Task: estimate the r2SCAN+rVV10 result for the (10-1) surface of TlAg2AuTe2 in C2/m.
Answer: work function 4.0 eV

Task: estimate the HSE06 defect and phase energies in mass action result for InSe with 20% GaSe, doped with 10^16.9 cm⁻³ Cd, grown at 650 °C with anion share 1.
Answer: supersaturation 0.0307 eV

Q: What does DFT-PBE give for Ni$_{5}$PtBe$_{4}$ in #129?
A: The formation energy is -0.4 eV per atom.

Q: What does r2SCAN+rVV10 give for Cs$_{3}$ZnCl$_{5}$ in #140?
A: The formation energy is -2.1 eV per atom.